Calculated properties

Al4C2Si [R3m, no. 160]
functional: DFT (PBE)
V/N: 14.2 A^3/atom